{"formula": "Cl diffusion along the coincidence interface of Rh(111) with two sheets of graphene", "case": "near-coincidence match of 13:16 surface cells, in-plane rotation 13.9°, misfit accommodated by straining graphene -1.6% and -1.6%", "xc": "RPBE+D4", "remark": "the same calculation in r2SCAN missed its lab check; an idealized interface; its electronic state is unsure; its dispersion energy is unsure", "segregation energy referenced to the solute's lowest-energy site in bulk Rh (negative values favor segregation) [eV]": -2.91}
{"formula": "In diffusion along the coincidence interface of Rh(111) with Ti-terminated TiN(111)", "case": "matched at 16:13 surface cells, rotated by 13.9°, TiN strained by -0.4% and -0.4%", "xc": "GGA-PBEsol", "remark": "the same calculation in r2SCAN missed its lab check; an idealized interface; metastable, as the host can rebuild around the defect", "segregation energy referenced to the solute's lowest-energy site in bulk Rh (negative values favor segregation) [eV]": -0.26}